DFT results

Fr3OI (space group P63/mmc) was studied in hybrid DFT (HSE06), where its electron effective mass m* equals 0.27 m0.
Pb₂CdI₆ (space group P3̄1m, no. 162) was studied in PBEsol+D3(BJ) (remark: doubtful), where its electron effective mass m* equals 0.61 m0.